## α-cristobalite SiO2(101) with a single-silanol density of 4.9 nm⁻², band of the symmetric Si-C stretch of CH3 bonded to Si (mixed with the symmetric Si-O stretch of O bonded to two Si; one mode per cell) at the reacting site before the step O-SiMe3* + WF6 → O-WF5* + SiMe3F (earlier: SiMe3(NMe2) binds at O-H and loses NMe2 as HNMe2), slab model with a cell area of 1.6 nm²
PBEsol results
mean length of the stretching bonds: 1.864 Å